Simulation summary

Q: What does r2SCAN give for VO2 (space group Pbcn)?
A: The density is 4.70 g/cm³, the energy above competing phases is 14 meV/atom, the cohesive energy is 6.07 eV/atom and the states at Fermi level is 0.29 per eV per atom.
In experiments on VO2 (P21/c), the density is 4.65 g/cm³ (specific gravity) and the cohesive energy is 5.96 eV per atom (heats of formation).

Task: estimate the r²SCAN+U result for NiPtO2 (space group R-3m).
Answer: density 10.96 g/cm³, energy above competing phases 3 meV/atom and states at Fermi level 0.35 per eV per atom

Q: What does r2SCAN give for In4GaPb5 (space group P4/m)?
A: The density is 9.23 g/cm³, the cohesive energy is 2.61 eV/atom and the states at Fermi level is 0.44 per eV per atom.

Q: What does r2SCAN give for Sn2O(PO4)2 (space group Pnma)?
A: The density is 3.98 g/cm³, the energy above competing phases is 74 meV/atom and the cohesive energy is 5.07 eV/atom.

Q: What does r²SCAN+rVV10 give for Rb2Tl2PdSn2Te9 (space group Fmmm)?
A: The density is 6.34 g/cm³, the energy above competing phases is 20 meV/atom and the cohesive energy is 3.01 eV/atom.

Task: estimate the r²SCAN+rVV10 result for KNaRuOsO6 (space group P6_3mc).
Answer: density 5.79 g/cm³, energy above competing phases 35 meV/atom and cohesive energy 4.89 eV/atom

Q: What does r²SCAN+U give for Ba2NiTeO6 (space group C2/m)?
A: The density is 6.61 g/cm³ and the energy above competing phases is -36 meV/atom.

Q: What does PBEsol give for Re4RuAl3 (space group P4/mmm)?
A: The density is 13.83 g/cm³ and the states at Fermi level is 0.52 per eV per atom.

Task: estimate the r2SCAN result for YHfOF5 (space group Pmc2_1).
Answer: density 6.71 g/cm³, energy above competing phases 88 meV/atom and cohesive energy 6.36 eV/atom

Q: What does r2SCAN give for Cs4NiPdSbP3 (space group Amm2)?
A: The density is 4.54 g/cm³, the energy above competing phases is 23 meV/atom and the cohesive energy is 3.03 eV/atom.

Q: What does r2SCAN give for Sc2VMoC4 (space group R-3m)?
A: The density is 5.45 g/cm³, the cohesive energy is 6.64 eV/atom and the states at Fermi level is 0.283 per eV per atom.

Task: estimate the r²SCAN+rVV10 result for FeSeS (space group P2_13).
Answer: density 6.42 g/cm³, energy above competing phases 36 meV/atom and cohesive energy 3.99 eV/atom

Task: estimate the rev-vdW-DF2 result for Mg3B2O2 (space group P-3m1).
Answer: density 3.14 g/cm³, energy above competing phases 21 meV/atom and states at Fermi level 0.10 per eV per atom

Task: estimate the r²SCAN+U result for Cu2TaNb3O11 (space group P-1).
Answer: density 6.01 g/cm³

Task: estimate the r2SCAN result for Y3RuSe2 (space group Immm).
Answer: density 6.04 g/cm³, energy above competing phases 92 meV/atom, cohesive energy 5.35 eV/atom and states at Fermi level 0.56 per eV per atom

Task: estimate the r²SCAN+rVV10 result for 2H-LiTaSe2 (space group P63/mmc).
Answer: density 8.08 g/cm³, energy above competing phases -14 meV/atom and cohesive energy 5.00 eV/atom

Task: estimate the r²SCAN+rVV10 result for CaY3Te4 (space group Pm-3m).
Answer: density 5.77 g/cm³, energy above competing phases 38 meV/atom, cohesive energy 4.78 eV/atom and states at Fermi level 0.49 per eV per atom

Task: estimate the r²SCAN+rVV10 result for PbAlAsO6 (space group P312).
Answer: density 7.17 g/cm³, energy above competing phases -5 meV/atom and cohesive energy 4.86 eV/atom

Task: estimate the r2SCAN result for Pt2Si (space group Fm-3m).
Answer: density 15.03 g/cm³, energy above competing phases 13 meV/atom, cohesive energy 6.08 eV/atom and states at Fermi level 0.66 per eV per atom
Measurements on Pt2Si (I4/mmm) find a density of 16.268 g/cm³ (X-ray).

Q: What does r2SCAN give for ordered Rb1.5K0.5LiFeF6 (space group P4/nmm)?
A: The density is 3.99 g/cm³, the energy above competing phases is 2 meV/atom and the cohesive energy is 4.28 eV/atom.

Task: estimate the r²SCAN+rVV10 result for SiTe2 (space group I-42d).
Answer: density 4.73 g/cm³, energy above competing phases 3 meV/atom and cohesive energy 3.35 eV/atom
In experiments on SiTe2 (CdI2 type, P-3m1), the density is 4.39 g/cm³ (pycnometry).

Task: estimate the r²SCAN+rVV10 result for MgMo3Te4I4 (space group R3m).
Answer: density 6.25 g/cm³, energy above competing phases 146 meV/atom and cohesive energy 3.39 eV/atom

Task: estimate the r2SCAN result for LaSmTa2O8 (space group P2_1).
Answer: density 8.12 g/cm³ and energy above competing phases 13 meV/atom

Q: What does r2SCAN give for AgCd4P11 (space group F-43m)?
A: The density is 4.18 g/cm³, the energy above competing phases is 134 meV/atom and the cohesive energy is 2.81 eV/atom.

Q: What does r2SCAN give for Cs3KSnO4 (space group P-1)?
A: The density is 4.53 g/cm³, the energy above competing phases is 49 meV/atom and the cohesive energy is 3.54 eV/atom.

Q: What does r²SCAN+U give for SrCaVMoO6 (space group P2_1)?
A: The density is 5.19 g/cm³ and the energy above competing phases is 32 meV/atom.

Q: What does r2SCAN give for Sc2TaB6 (space group P6/mmm)?
A: The density is 6.49 g/cm³, the energy above competing phases is -24 meV/atom, the cohesive energy is 6.86 eV/atom and the states at Fermi level is 0.17 per eV per atom.

Q: What does r²SCAN+rVV10 give for Tl2In10SnGe2Te19 (space group C2)?
A: The density is 5.86 g/cm³, the energy above competing phases is 33 meV/atom and the cohesive energy is 3.01 eV/atom.

Q: What does PBEsol give for ordered ScSe0.5S0.5 (space group R3m)?
A: The density is 4.55 g/cm³, the energy above competing phases is 34 meV/atom and the states at Fermi level is 0.16 per eV per atom.

Task: estimate the r²SCAN+rVV10 result for ordered KCdWTe2Br1.5Cl1.5 (space group R3).
Answer: density 5.55 g/cm³, energy above competing phases 60 meV/atom and cohesive energy 3.46 eV/atom

Task: estimate the HSE06 result for Th3As4 (space group Pnma).
Answer: density 8.80 g/cm³ and energy above competing phases 175 meV/atom

Task: estimate the r²SCAN+rVV10 result for ScMgAl2 (space group P3m1).
Answer: density 2.70 g/cm³, energy above competing phases 121 meV/atom, cohesive energy 3.66 eV/atom and states at Fermi level 0.58 per eV per atom